Q: What does GW (G0W0@HSE06) give for Zn$_2$BeHgS$_2$Se$_2$ (P2, no. 3)?
A: The calculated lowest direct band-gap energy E$_{dir}$ is 2.439 eV.

Q: What does SOGGA give for BSi$_2$As (I$\bar{4}$2d, no. 122) ((100) in-plane biaxial strain of -0.5%)?
A: The volume per atom is 15.9 Å^3/atom.

Q: What does vdW-DF-cx give for CsBrF2 (R-3m)?
A: The directionally averaged hole effective mass (harmonic mean) is 2.362 m_e, the G$_{VRH}$ is 11.45 GPa, the polycrystalline Young's modulus (Hill) is 28.91 GPa, the elastic stiffness coefficient c$_{11}$ is 32.17 GPa and the elastic stiffness coefficient c$_{12}$ is 10.97 GPa.

Task: estimate the PBEsol result for BaPtAl3 (I4mm) (on the lattice of BaPtSi3).
Answer: frequency of the lowest Γ-point optical mode (negative values denote imaginary frequencies) 77.05 cm⁻¹